{"formula": "MgO", "sg": "Fm-3m", "case": "(110) surface, 9.0 Å film", "xc": "DFT-PBE", "γ_surf [J/m^2]": 2.13, "experiment": "MgO (Fm-3m): surface energy = 1.2 J/m² (experimental)"}
{"formula": "ScTaO4", "sg": "P-1", "case": "(010) surface, 5.1 Å film", "xc": "DFT-r2SCAN", "computed smallest valence-to-conduction band gap at the same k-point [eV]": 3.103}